Simulation summary

## adsorbate-free Pt(111), surface Pt atom (bonded to 9 Pt, and to C of the adsorbate; 0.1 Å above the adsorbate-free surface's top heavy atom) beside intact adsorbed hexafluoroacetylacetone (enol), surface coverage 0.94 nm⁻²
r2SCAN+rVV10 results
shortest bond length Pt-Pt: 2.75 Å
longest bond length Pt-Pt: 2.89 Å
bond length Pt-C (to the adsorbate): 2.11 Å